- monoclinic K3Pa2UN6 (C2/m, monoclinic): DFT-r2SCAN ΔE_hull 0.0 meV/atom, cohesive energy 5.48 eV per atom, density 7.05 g cm⁻³, E_form (SOC) -1.383 eV per atom
- monoclinic NiIr2Zn (Cm, monoclinic): DFT-r2SCAN unscreened Drude ħω_p 4.45 eV, unscreened plasma energy (minimum over polarisation directions) 3.28 eV, lowest plasmon excitation energy 15.29 eV, LSPR quality factor −ε′/ε″ (λ = 633 nm) 0.17, percentage of solar radiation absorbed by an opaque slab 33 %, daylight transmittance of a 10 nm film 15 %